| crystal | system | functional | remark | result |
|---|---|---|---|---|
| amorphous SiO$_2$ with 4.1×10¹⁴ OH/cm² | reaction [C4H10O2Si]H* + Ru(EtCp)2 → [C4H10O2Si]Ru(EtCp)* + EtCpH (Ru(EtCp)2 = bis(ethylcyclopentadienyl)ruthenium) at a full inhibitor layer of butyltrihydroxysilane (bound by Si(nBu)(OH)3 + H* → SiC4H11O2* + H2O; 2.8 per nm²), 1.45 nm² surface unit cell, gas-phase pressure of 10 Pa | transition-state theory on HSE06-D3(BJ)//r²SCAN+rVV10 | not checked against measurements; one patch of a glass that a learned potential made; the slab has a lower form; with estimated vibrations | log10 of the rate constant of desorption of the gaseous product in s⁻¹ (250 °C) 8.2; log10 of the reaction probability per collision (250 °C) -20.6 |
| amorphous Si3N4 with 4.3 NH2 and 4.3 NH per nm², carrying the product of N-H* + Ru(cymene)(chd) → N-Ru(cymene)(chd·H)* | reaction Ru(cymene)(chd·H)* + H2 → Ru(chd·H)(H2)* + cymene (with the co-reactant's H-H bond parted), 1.16 nm² surface unit cell, gas-phase pressure of 10 Pa | transition-state theory on HSE06-D3(BJ)//r²SCAN+rVV10 | not checked against measurements; its edge-sharing tetrahedra may be unusually reactive; one patch of a glass that a learned potential made; the reference surface relaxed to a lower form; the slab has a lower form; the surface rearranged as it relaxed; with estimated vibrations | log10 of the rate constant of desorption of the gaseous product in s⁻¹ (250 °C) 12.8 |